According to LDA, a SrTiO3/LaAlO3 superlattice (perovskite structure, (111) orientation) (2 and 2 cation planes in turn, stress-free, space group P1, pseudocubic axes a ≤ b ≤ c, single domain at 0 K and fixed strain) (remark: the same calculation in r2SCAN+rVV10 missed its lab check; functionals give different space groups; the cell is polar, so this may be a frozen ferroelectric's response; omits the quantum motion that keeps real SrTiO3 non-polar) has an εr (E ⊥ layers, between ±1 MV/cm) of 41.5, a polarization induced by 1 MV/cm (normal to the layers, in the stiffer sense) of 3.53 μC/cm², an energy density stored at 1 MV/cm (normal to the layers, in the stiffer sense) of 1.75 J/cm³, a polarization induced by 1 MV/cm (normal to the layers, in the softer sense) of 3.64 μC/cm² and an energy density stored at 1 MV/cm (normal to the layers, in the softer sense) of 1.83 J/cm³.